Calculated properties

formula, symmetry, system, method, remark, result
the gas-phase abstraction Hf(N(CH3)2)3Cp + OH → Hf(CH3NCH2)(N(CH3)2)2Cp + H2O, -, -, ωB97X-D3(BJ), -, C-H distance (reacting bond in the first reactant) 1.11 Å; C-H Mayer bond order (reacting bond in the first reactant) 0.95; Hirshfeld charge on the Hf in the first reactant 0.63 e; Hirshfeld charge on the C at the reaction site in the first reactant -0.07 e
ordered Hf0.5Zr0.5O2, Pc, "complex formed by an O vacancy and Si incorporated on the Hf sublattice (V(O)–Si(Hf)), at an O site coordinated by 2 Hf and 1 Zr (mean distance 2.11 Å), magnetic moment 0 μB in charge state 0 and 1 μB in charge state -1, metastable configuration in charge state 0", DD-r2SCAN, -, transition level above valence band (0/-1) 4.98 eV; transition level below conduction band (0/-1) 1.35 eV
"α-Al2O3(0001), hydroxylated, 15.3 bridging OH groups/nm²", -, "reaction O-WCl4* + H2O → O-WCl3(OH)* + HCl (co-reactant's ligand exchange; following O-H* + WCl5 → O-WCl4* + HCl; the grafted W is bonded to one O of the surface), 1.37 nm² simulation cell", r2SCAN+rVV10, -, H-Cl distance at the transition state (a bond that the reaction forms) 1.77 Å; W-O distance at the transition state (a bond that the reaction forms) 2.12 Å; O-H distance at the transition state (a bond that the reaction breaks) 1.05 Å; W-Cl distance at the transition state (a bond that the reaction breaks) 3.41 Å; lower bound on the transition state's imaginary frequency 103 cm-1
"CoH(PF3)4* → CoH(PF3)3* + PF3* over CoSi(100) terminated by Co and Si, PF3 precoverage 2.6 nm⁻²", -, periodic surface cell of 1.56 square nanometres, optB88-vdW//rev-vdW-DF2, the same calculation in rev-vdW-DF2 missed its lab check on clean surfaces' barriers; an earlier saddle may be higher; the clean surface's value is doubtful, "energy of the transition state less that on the clean surface, both relative to the gas -0.60 eV"
amorphous In-Ga oxide (In:Ga = 1:5), -, "In atom (bonded to 6 O; 3.66 Å from the defect) at an O vacancy (charge 0; the missing O was bonded to 1 In and 2 Ga; nearest metals Ga at 1.3 Å, Ga at 1.4 Å, In at 2.6 Å, Ga at 3.3 Å and In at 3.7 Å)", HSE06 on r2SCAN geometries, "such values missed their lab check, which had only other elements; a learned potential made the glass; the sign means little, as η is near 1", quadrupole coupling C_Q of ¹¹⁵In 220 MHz
a-InGaZnO (In:Ga:Zn = 3:1:1), -, "In atom (neighbours O at 2.10, 2.14, 2.17, 2.19, 2.35 and 2.43 Å; nearest metal Ga at 2.87 Å; 2.62 Å from the defect) at interstitial H (charge +1; as a hydroxyl; nearest metals Zn at 2.3 Å, In at 2.6 Å, In at 2.6 Å, In at 2.6 Å and In at 3.0 Å)", LAK ΔSCF on r2SCAN geometries, "not checked against measurements; a learned potential made the glass; the structure isn't a minimum in HSE06; includes a lasting rearrangement of the glass; without the cell's charged background, about 0.2 eV higher per unit of positive charge", core-level In 3d binding-energy shift (relative to its element's mean in the defect-free film) 0.72 eV
amorphous In-Zn oxide (In:Zn = 1:5), -, "Zn atom (bonded to 4 O; 2.02 Å from the defect) at an O vacancy holding one H (charge +1; as H on metal; the missing O was bonded to 2 In and 2 Zn; nearest metals Zn at 2.0 Å, Zn at 2.0 Å, In at 2.2 Å, In at 2.9 Å and Zn at 3.2 Å)", HSE06 on r2SCAN geometries, such values missed their lab check; a learned potential made the glass, quadrupole coupling C_Q of ⁶⁷Zn 32.1 MHz
H3PO4-mediated Ga–Sb bond scission in the GaSb model cluster GaCl2(H2O)-SbH2 in water, -, "3 extra explicit H2O, [etchant] = 1 M, incoming ligand coordinates to the metal first", r2SCAN-D4/SMD//B3LYP-D4, this method missed its lab check; includes the metal's uptake of water; the metal may hold too few waters, "Gibbs energy of the reactant complex relative to the separated reactants (25 °C) 1.8 kJ/mol; Gibbs energy of the first transition state relative to the separated reactants (Ga-O forms, Ga-O breaks and 2 H transfers, 25 °C) 24.8 kJ/mol; Gibbs energy of the first intermediate relative to the separated reactants (with the bond whole and a new group other than water on the metal, 25 °C) -23.8 kJ/mol; Gibbs energy of the second transition state relative to the separated reactants (2 H transfers, 25 °C) 55.1 kJ/mol; Gibbs energy of the second intermediate relative to the separated reactants (with the bond whole and a new group other than water on the metal, 25 °C) 26.2 kJ/mol; Gibbs energy of the third transition state relative to the separated reactants (Ga-O forms and Ga-Sb breaks, 25 °C) 49.1 kJ/mol"
reaction Si3H8* → SiH3SiH2* + SiH3* on Ni/Si-terminated NiSi(111) precovered with 8.6 CO per nm², -, periodic surface cell of 1.16 square nanometres, harmonic transition-state theory on r2SCAN+rVV10//rev-vdW-DF2, "the same calculation in rev-vdW-DF2 missed its lab check on clean surfaces' barriers; the barrier may be too high, as the path starts above the reactants' lowest state; the surface itself rearranges; the layer rearranges into a higher form than its reference, and a lower one may exist", "log10 of the reaction probability per collision from the gas (300 °C, if the layer doesn't block it) -32.9"
diffusion of the pair of substitutional Mg and a vacancy on Si sites along the coincidence interface of tetragonal MoSi2(110) with Ti-terminated TiN(111), -, "4:9 supercell match, relative rotation 0.1°, with the strain (0.9% and 0.6%) applied to TiN", r2SCAN meta-GGA, "this method missed its lab check; an idealized interface; may be too low, as the bulk's cell is small", "migration barrier in the easiest direction minus the bulk's, plus the segregation energy -0.33 eV"
scandium nitride (ScN), Fm-3m, under [110] uniaxial tensile stress, r2SCAN meta-GGA, -, Young's modulus (at small strain) 407 GPa
polar orthorhombic (Pca21) ZrO2 with La on 6.25% of the cation sites and compensating vacancies on 1.56% of the O sites, -, "(001) film at 0% biaxial strain, one quasi-random Zr30La2O63 cell, uniform polarization reversal with the polar and spacer layers swapping roles", GGA-PBEsol, the same calculation in r2SCAN+rVV10 missed its lab check; real films switch at far lower fields, intrinsic coercive field from the path's steepest slope (forward) 7.5 MV/cm; intrinsic coercive field from the path's steepest slope (backward) 2.5 MV/cm
In-site Nb in free-standing InSe single layer, -, -, dielectric-dependent range-separated hybrid r2SCAN, such values missed their lab check, transition level above valence band (+1/0) 1.11 eV; transition level below conduction band (+1/0) 2.07 eV; transition level relative to the vacuum level (+1/0) -5.84 eV; transition level above valence band (0/-1) 2.91 eV; transition level below conduction band (0/-1) 0.27 eV; transition level relative to the vacuum level (0/-1) -4.04 eV
rhombohedral bismuth telluride, R-3m, Si incorporated on the Bi sublattice (Si(Bi)), r2SCAN+rVV10 with HSE06 band edges, "spin-orbit coupling matters here, and is left out; this method missed its lab check", transition level above valence band (+1/-1) 0.33 eV; transition level below conduction band (+1/-1) 0.52 eV
"TiSi by thermal ALD from Ti(N(CH3)2)4 (first pulse), Si2Cl6 (second pulse) and H2 (third pulse) on the Si-terminated TiSi(210) surface (axes b < c < a)", -, "doses: 10 Pa for 2 s then 100 Pa for 10 s then 100 Pa for 10 s, with 5 s purges", a mean-field microkinetic model on optB88-vdW//rev-vdW-DF2 (worse than guessing on published processes), "this model missed its lab check; growth from the precursor alone may be false; the model has no sink for the precursor's carbon, so any that stays limits growth; saturation is unsure, as dense layers rebuild the surface; no growth of TiSi, with solid TiN favoured; that may be false, as this functional puts deposition too far uphill", net Si growth per cycle (100 °C) 0.00 atoms/nm²; net Ti growth per cycle (100 °C) 0.00 atoms/nm²
amorphous In-Ga-Zn oxide (In:Ga:Zn = 3:2:1), -, "O atom (bonded to 3 In; 2.78 Å from the defect) at an O vacancy with one H 2.0 Å away (charge -1; as H on metal; the missing O was bonded to 3 In and 1 Ga; the metals nearest to the vacant site are Ga at 1.8 Å, In at 1.8 Å, In at 2.2 Å, In at 2.4 Å and Ga at 3.8 Å)", HSE06 on r2SCAN geometries, "such values missed their lab check; a learned potential made the glass; it may ionize in a larger cell; metals trap two of the electrons, and in HSE06 such forms are almost never as stable as charge +1", quadrupole coupling C_Q of ¹⁷O 5.76 MHz
CH3CHCHC(CH3)O on the mixed aluminum/ruthenium-terminated RuAl (110) surface, -, -, RPBE//rev-vdW-DF2, the same calculation in rev-vdW-DF2 missed its lab check on binding energies, harmonic free energy of adsorption at 10 Pa (200 °C) 0.64 eV; harmonic free energy of adsorption at 10 Pa (300 °C) 0.94 eV; harmonic free energy of adsorption at 10 Pa (400 °C) 1.25 eV
amorphous In-Ga-Zn oxide (In:Ga:Zn = 1:4:1), -, "O atom (neighbours Ga at 1.92 Å (which has 4 O), In at 2.15 Å (5 O), Ga at 2.18 Å (5 O), In at 2.19 Å (5 O); 2.5 Å from the defect) at an O vacancy (charge +2; the missing O was bonded to 1 In and 2 Ga; nearest metals In at 2.2 Å, Ga at 2.7 Å, Ga at 2.8 Å, In at 3.3 Å and Ga at 3.5 Å), 1 eV broadening, energy scale calibrated to ZnO's measured peak", LAK with a full core hole on r2SCAN geometries, not checked against measurements; a learned potential made the glass, peak cross-section of the O K-edge absorption (1st of 4 peaks) 0.76 Mb; peak cross-section of the O K-edge absorption (2nd of 4 peaks) 0.90 Mb; peak cross-section of the O K-edge absorption (3rd of 4 peaks) 0.77 Mb; peak cross-section of the O K-edge absorption (4th of 4 peaks) 0.41 Mb
Ga-Zn-O in the amorphous phase (Ga:Zn at. ratio 1:1), -, "Ga atom (neighbours O at 1.83, 1.84, 1.88 and 1.95 Å; nearest metal Zn at 3.08 Å; 2.71 Å from the defect) at an O vacancy (charge +2; the missing O was bonded to 2 Ga and 1 Zn; nearest metals Ga at 1.9 Å, Zn at 2.0 Å, Ga at 2.7 Å, Ga at 3.3 Å and Zn at 3.4 Å)", LAK on r2SCAN geometries, such values missed their lab check; a learned potential made the glass, quadrupole coupling C_Q of ⁷¹Ga 20.0 MHz; field-gradient asymmetry η 0.64
In-Ga-O in the amorphous phase (In:Ga at. ratio 3:1), -, "O atom (bonded to 1 In and 2 Ga; to 2 In and 1 Ga without the defect; 2.36 Å from the defect) at an O vacancy (charge +2; the missing O was bonded to 2 In and 1 Ga; nearest metals In at 2.3 Å, Ga at 2.3 Å, In at 2.4 Å, Ga at 3.2 Å and In at 3.4 Å)", HSE06 on r2SCAN geometries, such values missed their lab check; a learned potential made the glass; includes a lasting rearrangement of the glass, quadrupole coupling C_Q of ¹⁷O 5.83 MHz
an O vacancy with Mg in place of Hf beside it near the interface of amorphous HfO2 on amorphous In2O3, -, 0.6 Å into the amorphous In2O3 from interface 1, r2SCAN meta-GGA, one site in one model; one charge is only metastable; the glass itself may hold the carrier; the same calculation in HSE06 missed its lab check, transition level above valence band of amorphous In2O3 (-1/-2) 1.47 eV
halite-structured Al0.67Sc0.33N with a cation-site Zn occupancy of 4.17% and an anion-site O occupancy of 4.17%, -, "zero stress, one Al30Sc16Zn2N46O2 special quasirandom structure (SQS)", r2SCAN+rVV10, -, effective coordination number of N 5.8; mean bond length of N 2.095 Å; effective coordination number of O 4.7; mean bond length of O 2.081 Å
diffusion of the pair of substitutional As and a vacancy on Si sites along the coincidence interface of C54 TiSi2(001) with Si-terminated 3C-SiC(111), -, "3 surface cells matched to 7, twisted by 10.7°, SiC under 1.6% and 1% strain, shortest axis taken as a and longest as c", GGA-PBEsol, the same calculation in r2SCAN missed its lab check; an idealized interface, segregation energy from the same defect in bulk TiSi2 (negative if bound) -1.89 eV
IGZO (InGaZnO4), -, "oxygen recoil atom, layered Ga/Zn-ordered structure (b < a < c), PKA bonded to 2 Ga and 2 Zn, 182-atom supercell at 0 K, recoil along [0.39 -1 -0.17], 62° from aiming at a bonded neighbour, passing 0.5 Å from the O atom 4.2 Å ahead", r2SCAN molecular dynamics, not checked against measurements, energy stored in the relaxed damage (after a recoil of 14.3 eV) 6.19 eV